First-principles data

## interstitial B at the Σ9 (221)[1-10] symmetric tilt grain boundary in CsCl-type RuAl, one solute atom per 0.80 nm²
RPBE results
remark: not checked against measurements
lowest segregation energy relative to an interstitial site in bulk RuAl (negative = favored): -1.57 eV